With HSE06 hybrid DFT, we obtain for a (112̄0)-oriented surface of BaPdGe₂ (space group #166) (4.3 Å thick layer) a calculated VBM–CBM gap of 0.00 eV.
With DFT-LDA, we obtain for In₂SSe₂ (space group #12) a calculated VBM–CBM gap of 0.94 eV.